{"formula": "LiGaGe", "sg": "P63mc", "xc": "r²SCAN", "density of states within about 0.2 eV of the Fermi energy [states/eV per atom]": 0.026}
{"formula": "intermetallic NiCu2Al", "sg": "F-43m", "xc": "r²SCAN", "density of states within about 0.2 eV of the Fermi energy [states/eV per atom]": 0.382, "avg. Fermi velocity v_F [10⁵ m/s]": 8.485, "orientationally averaged unscreened plasma frequency [eV]": 7.964, "direction-averaged ρλ [10⁻¹⁶ Ω m²]": 6.715}
{"formula": "ScMgGe", "sg": "P63/mmc", "xc": "LDA", "density of states within about 0.2 eV of the Fermi energy [states/eV per atom]": 0.480}
{"formula": "β-Sn", "case": "+1.6% equibiaxial strain in (001)", "xc": "WC", "density of states within about 0.2 eV of the Fermi energy [states/eV per atom]": 0.487, "avg. Fermi velocity v_F [10⁵ m/s]": 12.93, "orientationally averaged unscreened plasma frequency [eV]": 9.098, "in-plane Drude plasma frequency [eV]": 9.396, "unscreened plasma frequency along c [eV]": 8.469, "direction-averaged ρλ [10⁻¹⁶ Ω m²]": 8.303}
{"formula": "purple gold (Al2Au)", "xc": "r²SCAN", "density of states within about 0.2 eV of the Fermi energy [states/eV per atom]": 0.292, "avg. Fermi velocity v_F [10⁵ m/s]": 11.31}
{"formula": "intermetallic SrAg5", "sg": "P6/mmm", "xc": "rSCAN", "density of states within about 0.2 eV of the Fermi energy [states/eV per atom]": 0.395}
{"formula": "VZrTi2N4 (vanadium zirconium titanium nitride)", "sg": "P4/mmm", "xc": "PBEsol", "density of states within about 0.2 eV of the Fermi energy [states/eV per atom]": 0.506, "Hill shear modulus [GPa]": 177.3, "VRH-averaged elastic modulus E [GPa]": 439.7, "elastic tensor component C11 [GPa]": 528.3, "elastic tensor component C12 [GPa]": 221.8, "elastic tensor component C13 [GPa]": 114.5}
{"formula": "intermetallic NiPd", "sg": "I41/amd", "case": "in the unit cell of NiCu", "xc": "PBE", "density of states within about 0.2 eV of the Fermi energy [states/eV per atom]": 1.334, "avg. Fermi velocity v_F [10⁵ m/s]": 2.840, "spin polarisation in the vicinity of the Fermi level [%]": -69.70, "maximum site-projected spin moment [μB]": 0.695}
{"formula": "IrO2 (iridium oxide)", "sg": "P42/mnm", "xc": "PBEsol", "density of states within about 0.2 eV of the Fermi energy [states/eV per atom]": 0.468, "orientationally averaged unscreened plasma frequency [eV]": 3.940, "in-plane Drude plasma frequency [eV]": 4.237, "unscreened plasma frequency along c [eV]": 3.265, "direction-averaged ρλ [10⁻¹⁶ Ω m²]": 11.91, "ab-plane ρ × λ [10⁻¹⁶ Ω m²]": 10.74}
{"formula": "intermetallic Pt7Cu", "sg": "Fm-3m", "xc": "r²SCAN", "density of states within about 0.2 eV of the Fermi energy [states/eV per atom]": 1.159}
{"formula": "intermetallic NiTi2", "sg": "P-3m1", "xc": "PBEsol", "density of states within about 0.2 eV of the Fermi energy [states/eV per atom]": 1.088, "avg. Fermi velocity v_F [10⁵ m/s]": 3.114}
{"formula": "CsCl-type TlCa", "xc": "r²SCAN", "density of states within about 0.2 eV of the Fermi energy [states/eV per atom]": 0.442, "avg. Fermi velocity v_F [10⁵ m/s]": 10.14}